| Crystal | Symmetry | Case | Functional | Result |
|---|---|---|---|---|
| Co<sub>2</sub>PtAl<sub>2</sub> | I4/mmm, no. 139 | - | DFT-LDA | magnetic moment 0.5 Bohr magnetons per atom |
| Ga<sub>2</sub>AlAs<sub>3</sub> | P3m1, no. 156 | - | DFT (PBEsol) | reciprocal of the direction-averaged inverse hole effective mass 0.125 m_e |
| Ga | Cmce | -3.6% biaxial strain in the (001) plane, other dimensions held | RPBE+D3 | N(E) within ~0.2 eV of E<sub>F</sub> 0.198 states/eV per atom; elastic strain energy 25.42 meV per atom; average in-plane stress (tensile positive) -5.717 GPa |
| pyrochlore Lu2Ge2O7 | Fd-3m | - | DFT (PBE) | electron band mass 0.31 m_e |